DFT results

RbYO2 [P63/mmc, hexagonal] | r2SCAN | mass density: 5.03 g/cm³ | signed distance to the hull of all other phases (positive above): -117 meV per atom | cohesive energy (E_coh): 5.59 eV/atom
Li2Si6O13 [C2, monoclinic] | r²SCAN+rVV10 | mass density: 2.30 g/cm³ | signed distance to the hull of all other phases (positive above): 41 meV per atom | cohesive energy (E_coh): 6.23 eV/atom
Li2AgGe [Fm-3m, cubic] | PBE | mass density: 5.26 g/cm³ | signed distance to the hull of all other phases (positive above): 83 meV per atom | cohesive energy (E_coh): 2.62 eV/atom | N(E_F): 0.31 per eV per atom
LaMgIr [P-62m, hexagonal] | r2SCAN | mass density: 8.76 g/cm³ | cohesive energy (E_coh): 4.90 eV/atom | N(E_F): 0.533 per eV per atom